Calculated properties

CoMnVS₄ in Cm by GGA-PBEsol → ΔH_mix relative to CoV₂S₄ (C2/m) and CoMn₂S₄ (C2/m) -17.35 meV atom⁻¹, Hill-averaged Poisson ratio 0.230, polycrystalline longitudinal elastic wave velocity vl 6.849 km/s, S-wave velocity of the polycrystalline material 4.056 km/s, Debye temperature derived from elastic moduli 564.3 K